Calculated properties

## interface of InP1−xSbx (x = 0.4375) with InxAl1−xSb (x = 0.125) on In0.125Al0.875Sb(001)
HSE06 + SOC results
electron barrier from the first layer into the second: 1.04 eV
hole barrier from the first layer into the second: -0.0111 eV
computed first layer's gap: 0.455 eV
computed second layer's gap: 1.49 eV

## interface of Ge with Si on Si0.5Ge0.5(001)
HSE06 + SOC results
electron barrier from the first layer into the second: -0.674 eV
hole barrier from the first layer into the second: 0.785 eV
computed first layer's gap: 0.681 eV
computed second layer's gap: 0.793 eV
observed: the interface of Ge with Si (amorphous): conduction band offset = 0.5 eV (Si's edge is the higher, film, a-Si/a-Ge, from optical gaps and measured zero valence offset); the interface of Si with Ge: valence band offset = 0.21 eV (in size, 298 K, n-Ge on p-Si heterojunction, capacitance-voltage)